DFT results

* ordered AgAlTe0.5S1.5 in #5: DFT (r2SCAN) E_b (hydrogenic donor) 47.6 meV, donor Bohr radius 18.0 angstrom, effective static dielectric constant seen by a point charge 8.4
* Ba3AsP2 in #189: r2SCAN+rVV10 E_b (hydrogenic donor) 43.4 meV, donor Bohr radius 12.5 angstrom, effective static dielectric constant seen by a point charge 13.3
* Zn2GeSe4 in #82: r2SCAN+rVV10 E_b (hydrogenic donor) 22.8 meV, donor Bohr radius 30.9 angstrom, effective static dielectric constant seen by a point charge 10.2
* ZnBe2Se3 in #9: r2SCAN+rVV10 E_b (hydrogenic donor) 86.9 meV, donor Bohr radius 10.0 angstrom, effective static dielectric constant seen by a point charge 8.2